TiSnPtSe6 (P312) by r2SCAN+rVV10+SOC => mean atomic volume 24 Å³/atom
BeMg₃SeS₃ (Cm) by r²SCAN => mass density 2.501 g cm⁻³, average nearest-neighbor distance 2.303 Å, lattice constant a 14.52 Å, b lattice parameter 3.895 Å, unit cell dimension c 6.812 Å, conventional unit-cell parameter β 117.6 degrees
AlPt₂Zn₂Ga₂ (R-3m) by PET-MAD-S 1.6 (machine-learned potential) (remark: doubtful: the cell is unstable against strain in DFT) => elastic stiffness constant C11 127.0 GPa, elastic stiffness constant C12 218.5 GPa, elastic stiffness constant C13 69.55 GPa, elastic stiffness constant C33 152.7 GPa, elastic stiffness constant C44 -67.55 GPa
Nb₃AlC (Pm-3m) by HSE06 => formation enthalpy -0.3 eV per atom
Ti₅NbC₃N₃ (P3m1) by GGA-PBEsol => elastic stiffness constant C33 530.6 GPa, elastic stiffness constant C44 216.0 GPa, ν (Hill average) 0.215, longitudinal sound speed in the polycrystalline material 9.840 km s⁻¹, polycrystalline shear wave velocity 5.926 km s⁻¹, elastic Debye temperature θD 911.8 K
SrAgSi (P6₃/mmc) by HSE06 => DOS within ~0.2 eV of EF 0.632 states/eV per atom
Hf₄AlPC₂ (P-6m2), using the Hf₄InPC₂ cell parameters by GGA-PBEsol (remark: without LO-TO splitting) => ω_max(Γ) 557 cm^-1
LuO₃ (Cmcm), (001)-plane biaxial strain: +1% by r²SCAN => mean atomic volume 11 Å³/atom